rev-vdW-DF2//r2SCAN+rVV10 gives the reaction Mo(C6H6)(C6H6·H)* + H2 → Mo(C6H6·H)(H2)* + C6H6 (with further changes of bonds, with the co-reactant's H-H bond parted) on amorphous SiO2 with 4.1 OH per nm², carrying the product of O-H* + Mo(C6H6)2 → O-Mo(C6H6)(C6H6·H)* (1.45 nm² surface unit cell) (remark: not checked against measurements; a lower path may exist; from a constrained structure, not a true saddle; one patch of a glass that a learned potential made; the precursor's own reaction is doubtful; the slab has a lower form) an activation barrier (from the adsorbed state) of 1.21 eV and a transition-state energy (relative to the separated reactants) of 1.12 eV. HSE06-D3(BJ)//r2SCAN+rVV10 with a CCSD(T) cluster correction gives the etch step (*Si)2(*SiF)SiF + H2O(g) → (*Si)2(*SiF)Si(OH) + HF(g) (H2O replacing F) on fluorine-passivated Si(100)-2×1 surface with one fluorine atom on each dimer atom (1.18 nm² supercell) (remark: r2SCAN+rVV10 missed its lab check on barriers) an activation barrier (from the adsorbed state) of 1.33 eV, a transition-state energy (relative to the separated reactants) of 0.81 eV and a reverse barrier (from the adsorbed products) of 0.97 eV.